Simulation summary

Calculations on Cs2TlCl3 (Immm) with LDA yield a bulk modulus of 22 GPa. Calculations on BeHg4S4Se (R3m) with PBEsol yield a bulk modulus of 61 GPa. Calculations on Al3Cu3Pt2 (P-62m) with PBEsol yield a bulk modulus of 163 GPa. Calculations on F6FePb (R-3) with PBEsol yield a bulk modulus of 36 GPa. Calculations on Cd3Mg2S4Te (R3m) with PET-OMat-S+D3(BJ) (machine-learned potential) yield a bulk modulus of 53 GPa. With LDA, we obtain for AgAuNi2 (Fm-3m) a bulk modulus of 199 GPa. Calculations on L12 Pd3Sn (Pm-3m) with PET-OMAD-S (machine-learned potential) yield a bulk modulus of 169 GPa. Calculations on CdI4Li2 (I-42m) with PBEsol yield a bulk modulus of 10 GPa.